formula  symmetry  method  remark  heat of formation [eV/atom]
Cd6S4TeSe  Cm  LAK  doubtful: it includes the strain energy of another functional's geometry  -0.7